First-principles data

| compound | symmetry | observed | functional | result |
|---|---|---|---|---|
| anatase-type tantalum oxide nitride | - | - | r2SCAN meta-GGA | density ρ 8.93 g/cm^3; energy relative to competing phases 75 meV atom⁻¹; cohesive energy per atom 7.27 eV per atom |
| RaSr2TeO6 | R3 | - | r2SCAN meta-GGA | density ρ 6.57 g/cm^3; cohesive energy per atom 4.94 eV per atom |
| Cd2PoTe | I-42d | - | r2SCAN+rVV10 | density ρ 6.46 g/cm^3; energy relative to competing phases 2 meV atom⁻¹; cohesive energy per atom 2.31 eV per atom |
| BiCuF6 | P1 | - | r2SCAN meta-GGA | density ρ 6.43 g/cm^3; energy relative to competing phases 48 meV atom⁻¹; cohesive energy per atom 3.52 eV per atom |
| KCoO2 | I-42d | KCoO2 (tetragonal, P4/nmm): density 3.65 g/cm³ (powder, directly measured, not X-ray density) | r2SCAN meta-GGA | density ρ 3.70 g/cm^3; energy relative to competing phases 5 meV atom⁻¹; cohesive energy per atom 4.27 eV per atom |
| NiAs-type scandium monotelluride | P63/mmc | density 5.65 g/cm³ (hexagonal, 298 K) | GGA-PBE | density ρ 5.57 g/cm^3; cohesive energy per atom 4.44 eV per atom; electronic density of states at the Fermi level N(EF) 0.80 per eV per atom |
| LiVSi2O6 | Pbcn | - | r2SCAN+U | density ρ 3.36 g/cm^3; energy relative to competing phases -13 meV atom⁻¹ |
| CuInF6 | Pnn2 | - | r2SCAN meta-GGA | density ρ 4.66 g/cm^3; energy relative to competing phases 35 meV atom⁻¹; cohesive energy per atom 3.64 eV per atom |